{"compound": "ferroelectric Pca2_1 Hf0.5Zr0.5O2(001) film sandwiched between O-terminated RuO2(100) electrodes under short-circuit conditions", "system": "8 cation planes thick, ordered alloy, rutile RuO2 strained to fit the film, abrupt single-domain model, polarization counted from cubic fluorite, with 1/2 O removed for each outermost cation at its top interface, polarized toward the top interface, polarity named as it started, at the interface that the polarization points toward", "method": "r2SCAN+rVV10", "remark": "not checked against measurements; the film didn't stay uniform, so its phase and any polarization are only the starting ones; the relaxation didn't fully converge; an electrode reconstructed; the film reconstructed here", "areal density of contacts from the film's Hf to the electrode's O [per nm²]": 7.6, "shortest length of contacts from the film's Hf to the electrode's O [Å]": 2.11, "mean length of contacts from the film's Hf to the electrode's O [Å]": 2.17, "areal density of contacts from the film's Zr to the electrode's Ru [per nm²]": 10.1, "shortest length of contacts from the film's Zr to the electrode's Ru [Å]": 2.70, "mean length of contacts from the film's Zr to the electrode's Ru [Å]": 3.42}